First-principles data

Ag₆PO₅Br (space group F4̄3m, #216) by DFT (PBEsol) → minimum optical phonon frequency ω_min at the Γ point (imaginary modes negative) -52.81 1/cm
AgBSi₄N₄ (space group P4̄3m, #215) by r2SCAN meta-GGA → minimum optical phonon frequency ω_min at the Γ point (imaginary modes negative) -47.49 1/cm
ordered BeS₀.₅Te₀.₅ (space group I4̄2d, #122) by DFT (PBEsol) → minimum optical phonon frequency ω_min at the Γ point (imaginary modes negative) 119.7 1/cm
intermetallic ZrFePt₄ (space group F4̄3m, #216) by EAM (force field) → minimum optical phonon frequency ω_min at the Γ point (imaginary modes negative) 25.26 1/cm